La5Ag4 [C2/m] was studied in DFT-r2SCAN, where its mean Bader charge (La) equals 1.04 e and its mean Bader charge (Ag) equals -1.31 e. Y3Ir4Ge13 [Pm-3n] was studied in DFT-r2SCAN, where its mean Bader charge (Y) equals 1.76 e, its mean Bader charge (Ir) equals -1.20 e and its mean Bader charge (Ge) equals -0.04 e. Within DFT-r2SCAN, Pd4CuAs2 [P4/mmm] is found to have a mean Bader charge (Pd) of -0.11 e, a mean Bader charge (Cu) of 0.28 e and a mean Bader charge (As) of 0.08 e. Ti3PdZn2 [P4mm] was studied in DFT-r2SCAN, where its mean Bader charge (Ti) equals 0.92 e, its mean Bader charge (Pd) equals -1.12 e and its mean Bader charge (Zn) equals -0.75 e. Within r2SCAN+U, FrFeF6 [R-3m] is found to have a mean Bader charge (Fr) of 1.00 e, a mean Bader charge (Fe) of 2.31 e and a mean Bader charge (F) of -0.55 e. Within DFT-r2SCAN, Ba5Bi2O9(O2) [C2] is found to have a mean Bader charge (Ba) of 1.60 e, a mean Bader charge (Bi) of 2.49 e and a mean Bader charge (O) of -1.18 e. VCrIrAl [F-43m] was studied in DFT-r2SCAN, where its mean Bader charge (V) equals 1.04 e, its mean Bader charge (Cr) equals 0.18 e, its mean Bader charge (Ir) equals -3.13 e and its mean Bader charge (Al) equals 1.92 e. Ca2NiPdZn [Imm2] was studied in DFT-r2SCAN, where its mean Bader charge (Ca) equals 1.31 e, its mean Bader charge (Ni) equals -0.92 e, its mean Bader charge (Pd) equals -1.34 e and its mean Bader charge (Zn) equals -0.36 e.